Simulation summary

| compound | symmetry | case | theory | result |
|---|---|---|---|---|
| Ag2Ni3Sn2 | C2/m | -3.6% biaxial strain in the (001) plane | PBEsol | density of states within about 0.2 eV of the Fermi energy 0.605 states/eV per atom; strain energy per atom 12.80 meV atom⁻¹; average in-plane stress (tensile positive) -2.804 GPa |
| beta-Sn | I4_1/amd, #141 | - | vdW-DF-cx | density of states within about 0.2 eV of the Fermi energy 0.473 states/eV per atom; average band velocity magnitude at E_F 12.78 10⁵ m/s |